First-principles data

monoclinic HfO2, Ta_Hf–In_Hf pair, charge -1, spin 1/2, about C1 symmetry, nucleus: O with 1 Hf at 2.01 Å, 1 Ta at 2.01 Å and 1 In at 2.24 Å, 2.01 Å from the atom with the most spin
functional: r2SCAN on HSE06 geometries
remark: in a test radical the isotropic part was over 25% off the all-electron value
isotropic ¹⁷O hyperfine coupling a: 1.50 MHz
axial ¹⁷O hyperfine coupling b (A∥ = a + 2b): -2.52 MHz

unsupported (100) nanosheet comprising 6 cationic layers of antipolar Pbca-Hf0.5Zr0.5O2, indexed on a 10.0 × 5.2 × 5.1 Å cell, Hf and Zr in alternate planes, with 1 NH3 taken up on each face per 27 Å² cell
functional: r2SCAN on r2SCAN+rVV10 geometries
remark: not checked against measurements; sensitive to the arrangement of H
magnitude of the difference between its faces' vacuum levels: 0.02 eV

Al3InP4 (P-43m), K_i, an ordered alloy
functional: HSE06 hybrid DFT
remark: this charge state isn't settled
distance from the K atom to its nearest neighbour, P (charge -1): 2.76 Å

the reaction 2 Co(iPr-amd)2(g) + SiH2I2(g) → Co2Si(s) + 2 HiPr-amd(g) + 2 CH3CH(CH3)NCCH2(g) + 2 CH3CN(g) + C2H4(g) + 2 H2(g) + 2 HI(g), HiPr-amd: N,N'-diisopropylacetamidine, iPr-amd: N,N'-diisopropylacetamidinate
functional: RPBE//rev-vdW-DF2
remark: this method missed its lab check, putting depositions too far uphill
electronic reaction energy: 2.61 eV
reaction free energy with each gas at 1 bar (200 °C): -4.50 eV
reaction free energy with each gas at 1 bar (300 °C): -5.79 eV
reaction free energy with each gas at 1 bar (400 °C): -7.07 eV